First-principles data

HSE12s gives ordered GeSe$_{0.75}$Te$_{0.25}$ (P2$_{1}$/m) a calculated minimum direct energy gap of 1.116 eV.
GW (G0W0 from r²SCAN) predicts that a nanosheet of 4H-CdBr$_{2}$ (layer count 2) has a calculated minimum direct energy gap of 5.460 eV. When bulk CdBr2 (R-3m) is measured, the band gap is 4.5 eV.